[HSE06 hybrid DFT] CaSnVO5 (C2/c): computed minimum direct band gap = 2.92 eV, computed fundamental gap including spin–orbit effects = 2.84 eV
[HSE06 hybrid DFT] BaPbI₄ (C2/m): computed minimum direct band gap = 3.55 eV, computed fundamental gap including spin–orbit effects = 2.76 eV, computed lowest direct bandgap including spin-orbit interaction = 2.85 eV
[r2SCAN+rVV10] Cs2ThI6 (Fm-3m): computed minimum direct band gap = 3.42 eV, computed fundamental gap including spin–orbit effects = 3.16 eV
[HSE06 hybrid DFT] Ba2PdPuO6 (Fm-3m): computed minimum direct band gap = 1.28 eV
[r2SCAN meta-GGA] RbC₂AsO₆ (C2/c): computed minimum direct band gap = 5.21 eV
[r2SCAN meta-GGA] Mg₆Pb₂Ge (Immm): computed minimum direct band gap = 0.34 eV, computed fundamental gap including spin–orbit effects = 0.00 eV
[HSE06 hybrid DFT] AcWO₄F (C2/m): computed minimum direct band gap = 6.27 eV, computed fundamental gap including spin–orbit effects = 6.16 eV, computed lowest direct bandgap including spin-orbit interaction = 6.26 eV
[HSE06 hybrid DFT] C6H7NO2S (Pc): computed minimum direct band gap = 4.93 eV, computed fundamental gap including spin–orbit effects = 4.92 eV
[r2SCAN meta-GGA] EuPtSbO₆ (P3̄1c): computed minimum direct band gap = 0.14 eV, computed fundamental gap including spin–orbit effects = 0.10 eV
[r2SCAN+rVV10] FrAu₃S₂ (P3̄m1): computed minimum direct band gap = 2.31 eV, computed fundamental gap including spin–orbit effects = 2.03 eV, computed lowest direct bandgap including spin-orbit interaction = 2.03 eV
[HSE06 hybrid DFT] Rb3BrClF (P21/m): computed minimum direct band gap = 5.90 eV, computed fundamental gap including spin–orbit effects = 5.76 eV, computed lowest direct bandgap including spin-orbit interaction = 5.76 eV
[HSE06 hybrid DFT] HgCoNpO₆ (P3̄1c): computed minimum direct band gap = 2.03 eV, computed fundamental gap including spin–orbit effects = 1.63 eV, computed lowest direct bandgap including spin-orbit interaction = 1.63 eV
[HSE06 hybrid DFT] rubidium hexafluorotungstate(V) (P1̄): computed minimum direct band gap = 2.09 eV
[HSE06 hybrid DFT] SrZrSi₂O₇ (C2): computed minimum direct band gap = 6.58 eV, computed fundamental gap including spin–orbit effects = 6.48 eV
[HSE06 hybrid DFT] CuPt-ordered InGaP2 (R3m): computed minimum direct band gap = 1.49 eV, computed fundamental gap including spin–orbit effects = 1.46 eV [measured: band gap 1.85 eV (CuPt-ordered, 298 K, ordered alloy, smallest gap observed)]
[HSE06 hybrid DFT] AgCuZrS3 (Pnma): computed minimum direct band gap = 1.36 eV, computed fundamental gap including spin–orbit effects = 1.36 eV